revPBE0 run on YK2SbTe4 (space group P2/m) finished: calculated band-gap energy = 2.4 eV
HSE06+D3(BJ) run on MoWS3Se (space group P3m1), uniaxially strained by +3.6% along [0001] finished: calculated band-gap energy = 1.3 eV
DFT-LDA run on LaNiCuGa intermetallic (space group R3m), uniaxially strained by +3% along [1-100] finished: calculated band-gap energy = 0.0 eV
rSCAN run on potassium iridium selenide KIrSe2 (space group R3m) finished: calculated band-gap energy = 1.2 eV
HSE run on SnSTe (space group P-6m2) finished: calculated band-gap energy = 0.0 eV
HSE run on PbP2Te4 (space group R-3m) finished: calculated band-gap energy = 0.8 eV
GW (G0W0 from r2SCAN) run on La4O2TeS3 (space group Cm) finished: calculated band-gap energy = 1.9 eV
ωB97X run on Te2As2S (space group R-3m), at 4 GPa finished: calculated band-gap energy = 4.5 eV
GGA-PBEsol run on GaIn3As3Sb (space group Cm) finished: calculated band-gap energy = 0.0 eV
HSE run on HfNbBN (space group R3m), on the lattice of HfNbCN finished: calculated band-gap energy = 0.0 eV
r²SCAN run on CsO3Cl (space group P21/m) finished: calculated band-gap energy = 6.1 eV
PBEsol+DMFT run on V2CAl (space group R-3m) finished: calculated band-gap energy = 0.0 eV; vs experiment: V2CAl (MAX phase, P63/mmc): band gap = 0 eV (a metal, no gap)